HSE06 predicts that PbHf(BO<sub>3</sub>)<sub>2</sub> in R-3 has a BTE-calculated a-axis lattice thermal conductivity κ<sub>L</sub> at T = 300 K at the HSE06 level of 2.48 W m-1 K-1, a κ<sub>L</sub> along b at 300 K (BTE, HSE06) of 2.48 W m-1 K-1, a c-axis κ<sub>l</sub> at T = 300 K obtained by solving the BTE at the HSE06 level of 1.53 W m-1 K-1, a HSE06 BTE mean free path Λ<sub>50</sub> at 50% thermal conductivity accumulation at 300 K of 4.2 nm, a direction-averaged LTC in the isotopically pure limit at 300 K (phonon BTE at the HSE06 level) of 2.23 W m-1 K-1 and a relative weight of the four-phonon channel in the scattering of phonons that carry heat, from HSE06-based Boltzmann transport at 300 K of 18.9 %.

HSE06 predicts that double perovskite barium nickel tungstate (remark: without scattering by spins) has a BTE-calculated a-axis lattice thermal conductivity κ<sub>L</sub> at T = 300 K at the HSE06 level of 5.62 W m-1 K-1, a κ<sub>L</sub> along b at 300 K (BTE, HSE06) of 5.62 W m-1 K-1, a c-axis κ<sub>l</sub> at T = 300 K obtained by solving the BTE at the HSE06 level of 5.62 W m-1 K-1, a direction-averaged LTC in the isotopically pure limit at 300 K (phonon BTE at the HSE06 level) of 5.66 W m-1 K-1 and a lattice thermal conductivity along the most conductive direction at 300 K from the Boltzmann transport equation with HSE06 of 5.62 W m-1 K-1.

When ZnAl2O4 (Fd-3m) is measured, the thermal conductivity is 27.3 W/(m K) (ceramic, 97.0% dense, xenon flash). HSE06 predicts that ZnAl2O4 spinel in Fd-3m has a BTE-calculated a-axis lattice thermal conductivity κ<sub>L</sub> at T = 300 K at the HSE06 level of 29.45 W m-1 K-1, a κ<sub>L</sub> along b at 300 K (BTE, HSE06) of 29.45 W m-1 K-1, a c-axis κ<sub>l</sub> at T = 300 K obtained by solving the BTE at the HSE06 level of 29.45 W m-1 K-1, a HSE06 BTE mean free path Λ<sub>50</sub> at 50% thermal conductivity accumulation at 300 K of 115.0 nm, a direction-averaged LTC in the isotopically pure limit at 300 K (phonon BTE at the HSE06 level) of 30.33 W m-1 K-1 and a relative weight of the four-phonon channel in the scattering of phonons that carry heat, from HSE06-based Boltzmann transport at 300 K of 2.6 %.

HSE06 predicts that stannite CuZn<sub>2</sub>InS<sub>4</sub> in I-42m has a BTE-calculated a-axis lattice thermal conductivity κ<sub>L</sub> at T = 300 K at the HSE06 level of 13.38 W m-1 K-1, a κ<sub>L</sub> along b at 300 K (BTE, HSE06) of 13.38 W m-1 K-1, a c-axis κ<sub>l</sub> at T = 300 K obtained by solving the BTE at the HSE06 level of 13.64 W m-1 K-1, a HSE06 BTE mean free path Λ<sub>50</sub> at 50% thermal conductivity accumulation at 300 K of 267.7 nm, a direction-averaged LTC in the isotopically pure limit at 300 K (phonon BTE at the HSE06 level) of 13.62 W m-1 K-1 and a relative weight of the four-phonon channel in the scattering of phonons that carry heat, from HSE06-based Boltzmann transport at 300 K of 16.6 %.

HSE06 gives Sr<sub>2</sub>TaVO<sub>6</sub> in I4/m (remark: without scattering by spins) a BTE-calculated a-axis lattice thermal conductivity κ<sub>L</sub> at T = 300 K at the HSE06 level of 4.31 W m-1 K-1, a κ<sub>L</sub> along b at 300 K (BTE, HSE06) of 4.31 W m-1 K-1, a c-axis κ<sub>l</sub> at T = 300 K obtained by solving the BTE at the HSE06 level of 5.31 W m-1 K-1, a direction-averaged LTC in the isotopically pure limit at 300 K (phonon BTE at the HSE06 level) of 4.65 W m-1 K-1 and a lattice thermal conductivity along the most conductive direction at 300 K from the Boltzmann transport equation with HSE06 of 5.31 W m-1 K-1.

HSE06 gives Sr<sub>2</sub>Mn<sub>2</sub>O<sub>5</sub> in Pbam (remark: without scattering by spins) a BTE-calculated a-axis lattice thermal conductivity κ<sub>L</sub> at T = 300 K at the HSE06 level of 4.33 W m-1 K-1, a κ<sub>L</sub> along b at 300 K (BTE, HSE06) of 4.01 W m-1 K-1, a c-axis κ<sub>l</sub> at T = 300 K obtained by solving the BTE at the HSE06 level of 6.24 W m-1 K-1, a direction-averaged LTC in the isotopically pure limit at 300 K (phonon BTE at the HSE06 level) of 4.88 W m-1 K-1 and a lattice thermal conductivity along the most conductive direction at 300 K from the Boltzmann transport equation with HSE06 of 6.24 W m-1 K-1.

HSE06 predicts that clinopyroxene CaCoSi<sub>2</sub>O<sub>6</sub> (remark: without scattering by spins) has a BTE-calculated a-axis lattice thermal conductivity κ<sub>L</sub> at T = 300 K at the HSE06 level of 5.21 W m-1 K-1, a κ<sub>L</sub> along b at 300 K (BTE, HSE06) of 4.73 W m-1 K-1, a c-axis κ<sub>l</sub> at T = 300 K obtained by solving the BTE at the HSE06 level of 8.45 W m-1 K-1, a direction-averaged LTC in the isotopically pure limit at 300 K (phonon BTE at the HSE06 level) of 6.23 W m-1 K-1 and a lattice thermal conductivity along the most conductive direction at 300 K from the Boltzmann transport equation with HSE06 of 8.69 W m-1 K-1.

HSE06 gives Au3GeP7 in P21/m (remark: without scattering by electrons; metallic, and in good metals electrons carry most of the heat; the lattice part leaves out scattering by electrons, so may be too high) a BTE-calculated a-axis lattice thermal conductivity κ<sub>L</sub> at T = 300 K at the HSE06 level of 1.79 W m-1 K-1, a κ<sub>L</sub> along b at 300 K (BTE, HSE06) of 1.34 W m-1 K-1, a c-axis κ<sub>l</sub> at T = 300 K obtained by solving the BTE at the HSE06 level of 1.50 W m-1 K-1, a direction-averaged LTC in the isotopically pure limit at 300 K (phonon BTE at the HSE06 level) of 1.60 W m-1 K-1 and a lattice thermal conductivity along the most conductive direction at 300 K from the Boltzmann transport equation with HSE06 of 2.01 W m-1 K-1.

HSE06 predicts that Y2AuTe in Cmcm (remark: without scattering by electrons; metallic, and in good metals electrons carry most of the heat; the lattice part leaves out scattering by electrons, so may be too high) has a BTE-calculated a-axis lattice thermal conductivity κ<sub>L</sub> at T = 300 K at the HSE06 level of 4.53 W m-1 K-1, a κ<sub>L</sub> along b at 300 K (BTE, HSE06) of 1.79 W m-1 K-1, a c-axis κ<sub>l</sub> at T = 300 K obtained by solving the BTE at the HSE06 level of 5.82 W m-1 K-1, a direction-averaged LTC in the isotopically pure limit at 300 K (phonon BTE at the HSE06 level) of 4.09 W m-1 K-1 and a lattice thermal conductivity along the most conductive direction at 300 K from the Boltzmann transport equation with HSE06 of 5.82 W m-1 K-1.

HSE06 predicts that Mg<sub>2</sub>InSbO<sub>6</sub> in R3 has a BTE-calculated a-axis lattice thermal conductivity κ<sub>L</sub> at T = 300 K at the HSE06 level of 10.34 W m-1 K-1, a κ<sub>L</sub> along b at 300 K (BTE, HSE06) of 10.34 W m-1 K-1, a c-axis κ<sub>l</sub> at T = 300 K obtained by solving the BTE at the HSE06 level of 11.32 W m-1 K-1, a HSE06 BTE mean free path Λ<sub>50</sub> at 50% thermal conductivity accumulation at 300 K of 73.8 nm, a direction-averaged LTC in the isotopically pure limit at 300 K (phonon BTE at the HSE06 level) of 10.72 W m-1 K-1 and a relative weight of the four-phonon channel in the scattering of phonons that carry heat, from HSE06-based Boltzmann transport at 300 K of 3.3 %.

When GaN (P63mc) is measured, the thermal conductivity is 2 W/(cm K) (single crystal, 1e+18 carriers per cm³, in the basal plane, 298 K, n-type, laser flash) and the thermal conductivity is 2 W/(cm K) (single crystal, 1e+18 carriers per cm³, along c, 298 K, n-type, laser flash). HSE06 predicts that wurtzite gallium mononitride in P6<sub>3</sub>mc has a BTE-calculated a-axis lattice thermal conductivity κ<sub>L</sub> at T = 300 K at the HSE06 level of 236.68 W m-1 K-1, a κ<sub>L</sub> along b at 300 K (BTE, HSE06) of 236.68 W m-1 K-1, a c-axis κ<sub>l</sub> at T = 300 K obtained by solving the BTE at the HSE06 level of 231.75 W m-1 K-1, a HSE06 BTE mean free path Λ<sub>50</sub> at 50% thermal conductivity accumulation at 300 K of 353.5 nm, a direction-averaged LTC in the isotopically pure limit at 300 K (phonon BTE at the HSE06 level) of 319.40 W m-1 K-1 and a relative weight of the four-phonon channel in the scattering of phonons that carry heat, from HSE06-based Boltzmann transport at 300 K of 5.5 %.

HSE06 gives CuGaSeS in I2<sub>1</sub>2<sub>1</sub>2<sub>1</sub> a BTE-calculated a-axis lattice thermal conductivity κ<sub>L</sub> at T = 300 K at the HSE06 level of 6.32 W m-1 K-1, a κ<sub>L</sub> along b at 300 K (BTE, HSE06) of 6.68 W m-1 K-1, a c-axis κ<sub>l</sub> at T = 300 K obtained by solving the BTE at the HSE06 level of 6.81 W m-1 K-1, a HSE06 BTE mean free path Λ<sub>50</sub> at 50% thermal conductivity accumulation at 300 K of 154.8 nm, a direction-averaged LTC in the isotopically pure limit at 300 K (phonon BTE at the HSE06 level) of 6.65 W m-1 K-1 and a relative weight of the four-phonon channel in the scattering of phonons that carry heat, from HSE06-based Boltzmann transport at 300 K of 12.3 %.

HSE06 predicts that Cu<sub>2</sub>HgGeTe<sub>2</sub>Se<sub>2</sub> in C2 (remark: k-mesh untested) has a BTE-calculated a-axis lattice thermal conductivity κ<sub>L</sub> at T = 300 K at the HSE06 level of 1.76 W m-1 K-1, a κ<sub>L</sub> along b at 300 K (BTE, HSE06) of 1.99 W m-1 K-1, a c-axis κ<sub>l</sub> at T = 300 K obtained by solving the BTE at the HSE06 level of 1.91 W m-1 K-1, a direction-averaged LTC in the isotopically pure limit at 300 K (phonon BTE at the HSE06 level) of 1.85 W m-1 K-1 and a lattice thermal conductivity along the most conductive direction at 300 K from the Boltzmann transport equation with HSE06 of 1.99 W m-1 K-1.

HSE06 gives Rb2HgSnTe4 in I-42m, No. 121 a BTE-calculated a-axis lattice thermal conductivity κ<sub>L</sub> at T = 300 K at the HSE06 level of 0.31 W m-1 K-1, a κ<sub>L</sub> along b at 300 K (BTE, HSE06) of 0.31 W m-1 K-1, a c-axis κ<sub>l</sub> at T = 300 K obtained by solving the BTE at the HSE06 level of 0.89 W m-1 K-1, a HSE06 BTE mean free path Λ<sub>50</sub> at 50% thermal conductivity accumulation at 300 K of 11.4 nm, a direction-averaged LTC in the isotopically pure limit at 300 K (phonon BTE at the HSE06 level) of 0.51 W m-1 K-1 and a relative weight of the four-phonon channel in the scattering of phonons that carry heat, from HSE06-based Boltzmann transport at 300 K of 14.8 %.

In experiments on InP (cubic, F-43m), the thermal conductivity is 70 W/(m K). In experiments on InP (zincblende, F-43m), the thermal conductivity is 68 W/(m K) (298 K). HSE06 gives WZ indium monophosphide a BTE-calculated a-axis lattice thermal conductivity κ<sub>L</sub> at T = 300 K at the HSE06 level of 70.41 W m-1 K-1, a κ<sub>L</sub> along b at 300 K (BTE, HSE06) of 70.41 W m-1 K-1, a c-axis κ<sub>l</sub> at T = 300 K obtained by solving the BTE at the HSE06 level of 70.85 W m-1 K-1, a HSE06 BTE mean free path Λ<sub>50</sub> at 50% thermal conductivity accumulation at 300 K of 691.0 nm, a direction-averaged LTC in the isotopically pure limit at 300 K (phonon BTE at the HSE06 level) of 71.04 W m-1 K-1 and a relative weight of the four-phonon channel in the scattering of phonons that carry heat, from HSE06-based Boltzmann transport at 300 K of 30.1 %.

HSE06 predicts that Al<sub>4</sub>SiO<sub>7</sub> in Pmn2<sub>1</sub> has a BTE-calculated a-axis lattice thermal conductivity κ<sub>L</sub> at T = 300 K at the HSE06 level of 6.36 W m-1 K-1, a κ<sub>L</sub> along b at 300 K (BTE, HSE06) of 9.70 W m-1 K-1, a c-axis κ<sub>l</sub> at T = 300 K obtained by solving the BTE at the HSE06 level of 7.35 W m-1 K-1, a HSE06 BTE mean free path Λ<sub>50</sub> at 50% thermal conductivity accumulation at 300 K of 36.3 nm, a direction-averaged LTC in the isotopically pure limit at 300 K (phonon BTE at the HSE06 level) of 7.84 W m-1 K-1 and a relative weight of the four-phonon channel in the scattering of phonons that carry heat, from HSE06-based Boltzmann transport at 300 K of 12.8 %.

HSE06 gives KAgHfTe<sub>3</sub> in P2<sub>1</sub>/m a BTE-calculated a-axis lattice thermal conductivity κ<sub>L</sub> at T = 300 K at the HSE06 level of 0.44 W m-1 K-1, a κ<sub>L</sub> along b at 300 K (BTE, HSE06) of 1.38 W m-1 K-1, a c-axis κ<sub>l</sub> at T = 300 K obtained by solving the BTE at the HSE06 level of 0.66 W m-1 K-1, a HSE06 BTE mean free path Λ<sub>50</sub> at 50% thermal conductivity accumulation at 300 K of 16.9 nm, a direction-averaged LTC in the isotopically pure limit at 300 K (phonon BTE at the HSE06 level) of 0.90 W m-1 K-1 and a relative weight of the four-phonon channel in the scattering of phonons that carry heat, from HSE06-based Boltzmann transport at 300 K of 10.6 %.

HSE06 predicts that HgCd<sub>4</sub>S<sub>5</sub> in R3m has a BTE-calculated a-axis lattice thermal conductivity κ<sub>L</sub> at T = 300 K at the HSE06 level of 5.12 W m-1 K-1, a κ<sub>L</sub> along b at 300 K (BTE, HSE06) of 5.12 W m-1 K-1, a c-axis κ<sub>l</sub> at T = 300 K obtained by solving the BTE at the HSE06 level of 2.52 W m-1 K-1, a HSE06 BTE mean free path Λ<sub>50</sub> at 50% thermal conductivity accumulation at 300 K of 39.6 nm, a direction-averaged LTC in the isotopically pure limit at 300 K (phonon BTE at the HSE06 level) of 4.40 W m-1 K-1 and a four-phonon contribution to the total scattering rate of heat-carrying phonons at 300 K (HSE06) of 30.3 %.

HSE06 gives lithium nickel vanadate (LiNiVO<sub>4</sub>) in Imma (remark: without scattering by spins) a BTE-calculated a-axis lattice thermal conductivity κ<sub>L</sub> at T = 300 K at the HSE06 level of 8.15 W m-1 K-1, a κ<sub>L</sub> along b at 300 K (BTE, HSE06) of 5.02 W m-1 K-1, a c-axis κ<sub>l</sub> at T = 300 K obtained by solving the BTE at the HSE06 level of 6.83 W m-1 K-1, a direction-averaged LTC in the isotopically pure limit at 300 K (phonon BTE at the HSE06 level) of 6.71 W m-1 K-1 and a lattice thermal conductivity along the most conductive direction at 300 K from the Boltzmann transport equation with HSE06 of 8.15 W m-1 K-1.

HSE06 predicts that barium zinc oxysulfide (BaZnOS) in Cmcm has a BTE-calculated a-axis lattice thermal conductivity κ<sub>L</sub> at T = 300 K at the HSE06 level of 2.34 W m-1 K-1, a κ<sub>L</sub> along b at 300 K (BTE, HSE06) of 1.81 W m-1 K-1, a c-axis κ<sub>l</sub> at T = 300 K obtained by solving the BTE at the HSE06 level of 3.15 W m-1 K-1, a HSE06 BTE mean free path Λ<sub>50</sub> at 50% thermal conductivity accumulation at 300 K of 14.2 nm, a direction-averaged LTC in the isotopically pure limit at 300 K (phonon BTE at the HSE06 level) of 2.44 W m-1 K-1 and a relative weight of the four-phonon channel in the scattering of phonons that carry heat, from HSE06-based Boltzmann transport at 300 K of 14.9 %.

HSE06 gives RbLiSe in P4/nmm a BTE-calculated a-axis lattice thermal conductivity κ<sub>L</sub> at T = 300 K at the HSE06 level of 2.14 W m-1 K-1, a κ<sub>L</sub> along b at 300 K (BTE, HSE06) of 2.14 W m-1 K-1, a c-axis κ<sub>l</sub> at T = 300 K obtained by solving the BTE at the HSE06 level of 1.11 W m-1 K-1, a HSE06 BTE mean free path Λ<sub>50</sub> at 50% thermal conductivity accumulation at 300 K of 11.6 nm, a direction-averaged LTC in the isotopically pure limit at 300 K (phonon BTE at the HSE06 level) of 1.82 W m-1 K-1 and a relative weight of the four-phonon channel in the scattering of phonons that carry heat, from HSE06-based Boltzmann transport at 300 K of 15.0 %.

HSE06 predicts that terbium sesquiselenide (Tb<sub>2</sub>Se<sub>3</sub>) in Pnma has a BTE-calculated a-axis lattice thermal conductivity κ<sub>L</sub> at T = 300 K at the HSE06 level of 1.80 W m-1 K-1, a κ<sub>L</sub> along b at 300 K (BTE, HSE06) of 2.80 W m-1 K-1, a c-axis κ<sub>l</sub> at T = 300 K obtained by solving the BTE at the HSE06 level of 1.88 W m-1 K-1, a HSE06 BTE mean free path Λ<sub>50</sub> at 50% thermal conductivity accumulation at 300 K of 15.4 nm, a direction-averaged LTC in the isotopically pure limit at 300 K (phonon BTE at the HSE06 level) of 2.18 W m-1 K-1 and a relative weight of the four-phonon channel in the scattering of phonons that carry heat, from HSE06-based Boltzmann transport at 300 K of 6.6 %.

HSE06 predicts that KInTe<sub>2</sub> in I4/mcm has a BTE-calculated a-axis lattice thermal conductivity κ<sub>L</sub> at T = 300 K at the HSE06 level of 0.56 W m-1 K-1, a κ<sub>L</sub> along b at 300 K (BTE, HSE06) of 0.56 W m-1 K-1, a c-axis κ<sub>l</sub> at T = 300 K obtained by solving the BTE at the HSE06 level of 2.31 W m-1 K-1, a HSE06 BTE mean free path Λ<sub>50</sub> at 50% thermal conductivity accumulation at 300 K of 12.2 nm, a direction-averaged LTC in the isotopically pure limit at 300 K (phonon BTE at the HSE06 level) of 1.15 W m-1 K-1 and a relative weight of the four-phonon channel in the scattering of phonons that carry heat, from HSE06-based Boltzmann transport at 300 K of 18.6 %.

HSE06 predicts that KGd<sub>2</sub>CuS<sub>4</sub> in Cmcm (remark: without scattering by spins) has a BTE-calculated a-axis lattice thermal conductivity κ<sub>L</sub> at T = 300 K at the HSE06 level of 3.66 W m-1 K-1, a κ<sub>L</sub> along b at 300 K (BTE, HSE06) of 1.79 W m-1 K-1, a c-axis κ<sub>l</sub> at T = 300 K obtained by solving the BTE at the HSE06 level of 2.09 W m-1 K-1, a direction-averaged LTC in the isotopically pure limit at 300 K (phonon BTE at the HSE06 level) of 2.53 W m-1 K-1 and a lattice thermal conductivity along the most conductive direction at 300 K from the Boltzmann transport equation with HSE06 of 3.66 W m-1 K-1.

HSE06 gives TbAgPd<sub>6</sub>O<sub>8</sub> in Pm-3 a BTE-calculated a-axis lattice thermal conductivity κ<sub>L</sub> at T = 300 K at the HSE06 level of 13.31 W m-1 K-1, a κ<sub>L</sub> along b at 300 K (BTE, HSE06) of 13.31 W m-1 K-1, a c-axis κ<sub>l</sub> at T = 300 K obtained by solving the BTE at the HSE06 level of 13.31 W m-1 K-1, a HSE06 BTE mean free path Λ<sub>50</sub> at 50% thermal conductivity accumulation at 300 K of 68.7 nm, a direction-averaged LTC in the isotopically pure limit at 300 K (phonon BTE at the HSE06 level) of 13.85 W m-1 K-1 and a relative weight of the four-phonon channel in the scattering of phonons that carry heat, from HSE06-based Boltzmann transport at 300 K of 9.4 %.

HSE06 gives BaGa<sub>2</sub>SiSe<sub>6</sub> in P1 a BTE-calculated a-axis lattice thermal conductivity κ<sub>L</sub> at T = 300 K at the HSE06 level of 0.57 W m-1 K-1, a κ<sub>L</sub> along b at 300 K (BTE, HSE06) of 0.60 W m-1 K-1, a c-axis κ<sub>l</sub> at T = 300 K obtained by solving the BTE at the HSE06 level of 0.56 W m-1 K-1, a HSE06 BTE mean free path Λ<sub>50</sub> at 50% thermal conductivity accumulation at 300 K of 11.4 nm, a direction-averaged LTC in the isotopically pure limit at 300 K (phonon BTE at the HSE06 level) of 0.60 W m-1 K-1 and a relative weight of the four-phonon channel in the scattering of phonons that carry heat, from HSE06-based Boltzmann transport at 300 K of 15.1 %.

When Nd2S3 (Pnma) is measured, the thermal conductivity is 2.26 W/(m K) (α, 300 K, approximate). HSE06 gives Nd2S3 in Pnma a BTE-calculated a-axis lattice thermal conductivity κ<sub>L</sub> at T = 300 K at the HSE06 level of 2.63 W m-1 K-1, a κ<sub>L</sub> along b at 300 K (BTE, HSE06) of 4.08 W m-1 K-1, a c-axis κ<sub>l</sub> at T = 300 K obtained by solving the BTE at the HSE06 level of 2.59 W m-1 K-1, a HSE06 BTE mean free path Λ<sub>50</sub> at 50% thermal conductivity accumulation at 300 K of 24.0 nm, a direction-averaged LTC in the isotopically pure limit at 300 K (phonon BTE at the HSE06 level) of 3.14 W m-1 K-1 and a relative weight of the four-phonon channel in the scattering of phonons that carry heat, from HSE06-based Boltzmann transport at 300 K of 5.5 %.

HSE06 gives PbW<sub>2</sub>O<sub>8</sub> in P2/c a BTE-calculated a-axis lattice thermal conductivity κ<sub>L</sub> at T = 300 K at the HSE06 level of 6.25 W m-1 K-1, a κ<sub>L</sub> along b at 300 K (BTE, HSE06) of 4.86 W m-1 K-1, a c-axis κ<sub>l</sub> at T = 300 K obtained by solving the BTE at the HSE06 level of 6.10 W m-1 K-1, a HSE06 BTE mean free path Λ<sub>50</sub> at 50% thermal conductivity accumulation at 300 K of 58.4 nm, a direction-averaged LTC in the isotopically pure limit at 300 K (phonon BTE at the HSE06 level) of 5.50 W m-1 K-1 and a relative weight of the four-phonon channel in the scattering of phonons that carry heat, from HSE06-based Boltzmann transport at 300 K of 4.6 %.

HSE06 predicts that BaSiN<sub>2</sub> in Cmce has a BTE-calculated a-axis lattice thermal conductivity κ<sub>L</sub> at T = 300 K at the HSE06 level of 8.75 W m-1 K-1, a κ<sub>L</sub> along b at 300 K (BTE, HSE06) of 3.14 W m-1 K-1, a c-axis κ<sub>l</sub> at T = 300 K obtained by solving the BTE at the HSE06 level of 8.39 W m-1 K-1, a HSE06 BTE mean free path Λ<sub>50</sub> at 50% thermal conductivity accumulation at 300 K of 20.5 nm, a direction-averaged LTC in the isotopically pure limit at 300 K (phonon BTE at the HSE06 level) of 6.80 W m-1 K-1 and a relative weight of the four-phonon channel in the scattering of phonons that carry heat, from HSE06-based Boltzmann transport at 300 K of 6.0 %.

HSE06 gives GaCrSbO<sub>6</sub> in P4<sub>2</sub>nm (remark: without scattering by spins) a BTE-calculated a-axis lattice thermal conductivity κ<sub>L</sub> at T = 300 K at the HSE06 level of 14.61 W m-1 K-1, a κ<sub>L</sub> along b at 300 K (BTE, HSE06) of 14.61 W m-1 K-1, a c-axis κ<sub>l</sub> at T = 300 K obtained by solving the BTE at the HSE06 level of 15.16 W m-1 K-1, a direction-averaged LTC in the isotopically pure limit at 300 K (phonon BTE at the HSE06 level) of 14.91 W m-1 K-1 and a lattice thermal conductivity along the most conductive direction at 300 K from the Boltzmann transport equation with HSE06 of 15.16 W m-1 K-1.

HSE06 predicts that GeSiO<sub>4</sub> in I-4 has a BTE-calculated a-axis lattice thermal conductivity κ<sub>L</sub> at T = 300 K at the HSE06 level of 11.74 W m-1 K-1, a κ<sub>L</sub> along b at 300 K (BTE, HSE06) of 11.74 W m-1 K-1, a c-axis κ<sub>l</sub> at T = 300 K obtained by solving the BTE at the HSE06 level of 8.42 W m-1 K-1, a HSE06 BTE mean free path Λ<sub>50</sub> at 50% thermal conductivity accumulation at 300 K of 16.9 nm, a direction-averaged LTC in the isotopically pure limit at 300 K (phonon BTE at the HSE06 level) of 10.71 W m-1 K-1 and a relative weight of the four-phonon channel in the scattering of phonons that carry heat, from HSE06-based Boltzmann transport at 300 K of 41.0 %.

HSE06 gives praseodymium orthogallate (PrGaO<sub>3</sub>) in R-3c a BTE-calculated a-axis lattice thermal conductivity κ<sub>L</sub> at T = 300 K at the HSE06 level of 2.82 W m-1 K-1, a κ<sub>L</sub> along b at 300 K (BTE, HSE06) of 2.82 W m-1 K-1, a c-axis κ<sub>l</sub> at T = 300 K obtained by solving the BTE at the HSE06 level of 2.90 W m-1 K-1, a HSE06 BTE mean free path Λ<sub>50</sub> at 50% thermal conductivity accumulation at 300 K of 1.9 nm, a direction-averaged LTC in the isotopically pure limit at 300 K (phonon BTE at the HSE06 level) of 2.86 W m-1 K-1 and a relative weight of the four-phonon channel in the scattering of phonons that carry heat, from HSE06-based Boltzmann transport at 300 K of 20.9 %.